r²SCAN predicts that zinc-blende InAs (space group F-43m) has a density of 5.53 g cm⁻³, an energy above the convex hull of competing phases of -309 meV atom⁻¹ and a cohesive energy of 3.02 eV/atom. Experiment gives it a density of 5.7 g/cm³ (zincblende, 298 K) and a cohesive energy of 2.82 eV per atom (enthalpy of atomisation).

r²SCAN+rVV10 predicts that the (310) surface of Bi3O5 (space group C2/m) has a surface energy of 0.6 J/m^2.

r²SCAN, harmonic predicts that Ca2Ti3O8 (space group C2/m) has a minimum optical phonon frequency at q = 0 (r2SCAN, imaginary given as negative) of 82 1/cm, an ω_max(Γ) (r2SCAN, no LO-TO splitting) of 698 1/cm, a r2SCAN frequency of the softest cell-doubling mode (imaginary shown as negative) of 66 1/cm, a r²SCAN minimum phonon frequency (negative if imaginary, otherwise set to 0) of 0 1/cm, a highest lattice vibrational frequency from the r2SCAN meta-GGA of 756 1/cm and a ⟨ωph⟩ (r2SCAN) of 371 1/cm.

r²SCAN predicts that MgZnSi2As4 (space group #82) has a density of 4.12 g cm⁻³, an energy above the convex hull of competing phases of 14 meV atom⁻¹ and a cohesive energy of 3.34 eV/atom.

r²SCAN, with a whole hole gives TiGeSi (space group #63) (element: Si, hole: whole) a first inflection point of the Si K-edge with a full core hole of 1839.4 eV, a position of the first Si K-edge XANES peak (full core hole) of 1843.3 eV, an absorption cross-section at the first Si K-edge peak with a full core hole of 0.204 Mb and an energy of the strongest Si K-edge peak (full core hole) of 1843.3 eV.

r²SCAN+rVV10 gives the (210) surface of B1 PbTe a surface energy of 0.4 J/m^2.

r²SCAN gives Th2C (space group #227) (without spin polarization) a modulus of rigidity of 32.3 GPa and a Young's modulus of 81.4 GPa.

PBEsol+DMFT at 600 K with a fixed double counting predicts that TiFeAs (space group #189) has a magnetic-ion contribution to the states at the poorer edge of the DMFT gap (0 if there is no gap or a wide band sets it) of 0.00 %.